| formula | symmetry | functional | remark | enthalpy of formation [eV/atom] |
|---|---|---|---|---|
| Pb3Ta3C4Ge2 | Pmm2 | HSE06 hybrid DFT | doubtful: it includes the strain energy of another functional's geometry | 0.99 |
| NiPdCoSi6 | P3m1 | HSE06 hybrid DFT | doubtful: it includes the strain energy of another functional's geometry | -0.32 |